{"compound": "the reaction C2H5* + O* → C2H4* + OH* on Mo(321)", "method": "optB88-vdW//rev-vdW-DF2", "remark": "the same calculation in rev-vdW-DF2 missed its lab check", "activation barrier from the separately adsorbed reactants [eV]": 1.42}
{"compound": "ZrBe5", "space_group": "P6/mmm", "system": "r2SCAN structure", "method": "PBEsol + Boltzmann transport with a constant relaxation time", "remark": "the same calculation in r2SCAN missed its lab check on Hall coefficients for a constant mean free path", "ordinary weak-field Hall coefficient at 295 K (negative if electron-like) (field along a) [×10⁻¹⁰ m³/C]": 7.61, "ordinary weak-field Hall coefficient at 295 K (negative if electron-like) (field along c) [×10⁻¹⁰ m³/C]": 12.6, "ordinary weak-field Hall coefficient at 295 K (negative if electron-like) (averaged over directions) [×10⁻¹⁰ m³/C]": 9.28}